Calculated properties

hexagonal Al3B5N8 (P-6m2) by rev-vdW-DF2 → E_f -0.56 eV per atom
AuSnAs (C2) by TM (remark: doubtful: it relaxed to a cell whose proportions differ from the given one's by over 8%) → E_f -0.03 eV per atom
trigonal AlSbSiS (P3m1) by mBEEF (remark: doubtful: it includes the strain energy of another functional's geometry) → E_f -0.41 eV per atom
rhombohedral Zr3Si4C7 (R3m) by r²SCAN → E_f -0.15 eV per atom
hexagonal ZrCo5 (P6/mmm) by LDA (remark: doubtful: it includes the strain energy of another functional's geometry) → E_f -0.14 eV per atom
monoclinic MgVF6 (Cm) by r²SCAN → E_f -3.33 eV per atom
rhombohedral CoCr2TiSe6 (R3) by MS0 (remark: doubtful: it includes the strain energy of another functional's geometry) → E_f -0.75 eV per atom
TaMo3Se6Te2 (Cm) by r²SCAN+D3(BJ) → E_f -0.64 eV per atom
hexagonal ordered BCl1.5I1.5 (P-6) by mBEEF (remark: doubtful: it includes the strain energy of another functional's geometry) → E_f -0.70 eV per atom
tetragonal K3MnCl5 (I4/mcm) by r²SCAN+rVV10 → E_f -2.09 eV per atom
trigonal Hf2O (P-3m1) by GGA-PBEsol → E_f -1.85 eV per atom
Sc4RhCo2Zn (R-3m) by HSE → E_f -0.46 eV per atom
orthorhombic HfNb3Pt8 (Immm) by HSE → E_f -0.95 eV per atom
orthorhombic Mo4Co2NiPt (Pmm2) by r²SCAN → E_f 0.02 eV per atom
MnSnS4 (P2/m), spins ferromagnetic by r²SCAN+rVV10 → E_f -0.67 eV per atom
tetragonal VCu2Ge (I4/mmm) by GGA-PBEsol → E_f 0.05 eV per atom
InAl4N2P3 (R3m) by SevenNet-0+D3(BJ) (machine-learned potential) → E_f -0.52 eV per atom
cubic AgPd2Zn (Fm-3m) by HSE → E_f -0.44 eV per atom
Cs3KRb2S6 (Imm2) by GGA-PBEsol → E_f -0.96 eV per atom
tetragonal Ni12In3Sn (P4/mmm) by LDA (remark: doubtful: it includes the strain energy of another functional's geometry) → E_f -0.03 eV per atom
orthorhombic Sn5Pb3Si2 (Imm2) by r²SCAN → E_f 0.19 eV per atom
trigonal Pb4Cd4S7Se (P3m1) by r²SCAN → E_f -0.61 eV per atom
tetragonal AlTi4W5 (P4/mmm) by SevenNet-0 (machine-learned potential) (remark: doubtful: it relaxed to a cell whose proportions differ from the given one's by over 8%) → E_f -0.20 eV per atom
orthorhombic Pt2Ni3TiAl6 (Amm2) by LDA (remark: doubtful: it includes the strain energy of another functional's geometry) → E_f -0.71 eV per atom
tetragonal LuMn2Si2 (I4/mmm) by PET-OMat-S (machine-learned potential) → E_f -0.64 eV per atom
orthorhombic ordered Mg0.5Cd0.5 (Pmma) by MACE-MPA-0 (machine-learned potential) → E_f -0.10 eV per atom; vs expt.: formation enthalpy = -16.3 kJ/mol for MgCd, or -0.0846 eV/atom (B19)
rhombohedral trizirconium tetranitride (R-3m) by GGA-PBEsol → E_f -1.69 eV per atom
cubic CoCuSb (F-43m) by GGA-PBEsol → E_f 0.27 eV per atom
trigonal carbon diselenide (P-3m1) by mBEEF (remark: doubtful: it includes the strain energy of another functional's geometry) → E_f 1.60 eV per atom
chi-WCo3 by AM05 (remark: doubtful: it includes the strain energy of another functional's geometry) → E_f -0.12 eV per atom
Cd5Zn2STe6 (Cm) by PET-OMat-S+D3(BJ) (machine-learned potential) → E_f -0.40 eV per atom
CsFeI3 (P63/mmc), spins ferromagnetic by HSE → E_f -1.15 eV per atom